Computed values

| Formula | Space group | experiment | Method | Result |
|---|---|---|---|---|
| GaF3 | R-3c | density 4.5 g/cm³, cohesive energy 4.35 eV per atom (heats of formation) | r²SCAN | density 4.57 g/cm³; energy above competing phases -1028 meV/atom; cohesive energy 4.27 eV/atom |
| monoclinic AgO | - | density 7.4 g/cm³ (pycnometer) | r²SCAN | density 7.60 g/cm³; energy above competing phases -38 meV/atom; cohesive energy 3.00 eV/atom |
| MgPtGa<sub>4</sub> | I4/mcm | - | r²SCAN+rVV10 | density 7.93 g/cm³; energy above competing phases 50 meV/atom; cohesive energy 3.71 eV/atom; states at Fermi level 0.28 per eV per atom |
| Gd5Ru2O12 | C2/m | - | r²SCAN | density 7.59 g/cm³; energy above competing phases -29 meV/atom; cohesive energy 6.44 eV/atom |
| ErCu2Ga2 | I4/mmm, #139 | - | r²SCAN | density 8.69 g/cm³; energy above competing phases 21 meV/atom; states at Fermi level 0.45 per eV per atom |
| BaSn2P2 | R-3m | - | r²SCAN+rVV10 | density 5.29 g/cm³; energy above competing phases 5 meV/atom; cohesive energy 3.85 eV/atom |
| Ga4As3P | P-43m | - | r²SCAN | density 5.03 g/cm³; energy above competing phases 6 meV/atom |
| pyrochlore La<sub>2</sub>Hf<sub>2</sub>O<sub>7</sub> | Fd-3m | density 7.84 g/cm³ (pyrochlore) | r²SCAN+rVV10 | density 8.00 g/cm³; energy above competing phases -72 meV/atom; cohesive energy 7.70 eV/atom |